- CdHgS2 (P3m1): PBEsol (remark: doubtful) CTE perpendicular to c at room temperature 2.526 ppm/°C
- hcp Mg: PBEsol (remark: doubtful) CTE perpendicular to c at room temperature 21.91 ppm/°C; vs measured: linear thermal expansion coefficient 26.1 10⁻⁶/K (hcp, single crystal, in the basal plane, 293 to 373 K, direct dilatometry)